DFT results

HF attack on Si(OH)3-C(SiH3)3 (a cluster representing SiC or SiCO) in water leading to Si–C cleavage, associative attack at 1 molar etchant, with 3 more water molecules included explicitly / ωB97M-V/SMD//B3LYP-D4 (remark: this method missed its lab check; the change with temperature is unreliable; rough, as its top isn't a saddle) / Gibbs free energy of activation ΔG‡ at 80 °C for the greatest climb from the reactants or any previously reached minimum 118.8 kJ mol⁻¹ / log₁₀(k_TST/s⁻¹) per bond (80 °C, [etchant] = 1 M) -4.7
the aqueous cleavage of the Si-N bond of Si(OH)2-NH in the ring Si(OH)2NH(SiH2NH) (a cluster model of silicon nitride) by HF with H3O⁺, 3 further explicit waters, etchant at 1 mol/L, its parts already together, associative path / ωB97M-V/SMD//B3LYP-D4 (remark: this method missed its lab check; the change with temperature is unreliable; ωB97M-V's Si-N barriers are far below those from measured etch rates) / effective activation Gibbs energy at 80 °C (maximum rise above the lowest preceding minimum, reactants and off-path minima included) 9.7 kJ mol⁻¹ / log10 of the per-bond transition state theory rate in s⁻¹ at 80 °C with 1 M preformed etchant complex 11.4
H3O⁺-assisted Ga–P bond oxidation by H2O2 in aqueous solution for the Ga(OH)2(H2O)-PH2 cluster model of GaP, 3 extra explicit H2O, preassociated etchant at 1 mol/L, multistep oxidation / ωB97M-V/SMD//B3LYP-D4 (remark: this method missed its lab check; the change with temperature is unreliable; probably too high, as this functional overestimates saddles with a long O-O bond; the metal has fewer neighbors than in many solids, so may react far more easily than its film; the metal may hold too few waters; ωB97M-V's barriers on metals are below measured ones) / Gibbs free energy of activation ΔG‡ at 80 °C for the greatest climb from the reactants or any previously reached minimum 108.6 kJ mol⁻¹ / log10 of the per-bond transition state theory rate in s⁻¹ at 80 °C with 1 M preformed etchant complex -3.2
the aqueous cleavage of the Ge-Si bond of Ge(SiH3)(OH)2-SiH3 (a cluster model of SiGe) by acid hydrolysis with H3O⁺, 3 further explicit waters, etchant at 1 mol/L, direct path with no adduct / ωB97M-V/SMD//B3LYP-D4 (remark: this method missed its lab check; the change with temperature is unreliable; probably too high, as the hydronium must stay beside the bond; ωB97M-V's barriers for Ge and SiGe are far above those from measured etch rates) / Gibbs free energy of activation ΔG‡ at 80 °C for the greatest climb from the reactants or any previously reached minimum 205.7 kJ mol⁻¹ / log₁₀(k_TST/s⁻¹) per bond (80 °C, [etchant] = 1 M) -17.6 / Gibbs free energy of activation ΔG‡ at 160 °C for the greatest climb from the reactants or any previously reached minimum 223.2 kJ mol⁻¹ / log₁₀(k_TST/s⁻¹) per bond (160 °C, [etchant] = 1 M) -14.0
the aqueous cleavage of the Si-F bond of SiH2(SiH3)-F (a cluster model of silicon after a halogen's etch) by water (helped by HF), 3 further explicit waters, etchant at 1 mol/L, associative path / ωB97M-V/SMD//B3LYP-D4 (remark: this method missed its lab check; the change with temperature is unreliable) / Gibbs free energy of activation ΔG‡ at 80 °C for the greatest climb from the reactants or any previously reached minimum 68.9 kJ mol⁻¹ / log₁₀(k_TST/s⁻¹) per bond (80 °C, [etchant] = 1 M) 2.7
GaCl2(H2O)-AsH2 + Br2 reaction in water (Ga–As bond oxidation, cluster model of GaAs), stepwise oxidative pathway, 1 M etchant, 3 added explicit waters / ωB97M-V/SMD//B3LYP-D4 (remark: this method missed its lab check; the change with temperature is unreliable; the metal has fewer neighbors than in many solids, so may react far more easily than its film; the metal may hold too few waters; ωB97M-V's barriers on metals are below measured ones) / Gibbs free energy of activation ΔG‡ at 80 °C for the greatest climb from the reactants or any previously reached minimum 108.4 kJ mol⁻¹ / log₁₀(k_TST/s⁻¹) per bond (80 °C, [etchant] = 1 M) -3.2
aqueous cleavage of the Si-N bond of Si(SiH3)(NH2)2-NHSiH3 (a cluster model of silicon-rich nitride) by HF with H3O⁺, 3 more waters included explicitly, 1 mol dm⁻³ etchant with its components already associated, proceeds associatively / ωB97M-V/SMD//B3LYP-D4 (remark: this method missed its lab check; the change with temperature is unreliable; probably overstates the barrier, as another protonated group would leave first; ωB97M-V's Si-N barriers are far below those from measured etch rates) / Gibbs free energy of activation ΔG‡ at 80 °C for the greatest climb from the reactants or any previously reached minimum 37.1 kJ mol⁻¹ / log10 of the per-bond transition state theory rate in s⁻¹ at 80 °C with 1 M preformed etchant complex 7.4
the aqueous oxidation of the Si-Si bond of SiF3-SiH3 (a cluster model of silicon) by peracetic acid, 3 further explicit waters, etchant at 1 mol/L, multistep oxidation / ωB97M-V/SMD//B3LYP-D4 (remark: this method missed its lab check; the change with temperature is unreliable) / Gibbs free energy of activation ΔG‡ at 80 °C for the greatest climb from the reactants or any previously reached minimum 62.9 kJ mol⁻¹ / log₁₀(k_TST/s⁻¹) per bond (80 °C, [etchant] = 1 M) 3.6